First-principles data

dinickel boride (Ni2B) (C2/m, no. 12) by r²SCAN → intensity reflection coefficient at 450 nm 53 %, intensity reflection coefficient at 550 nm 57 %, intensity reflection coefficient at 633 nm 60 %, intensity reflection coefficient at 650 nm 61 %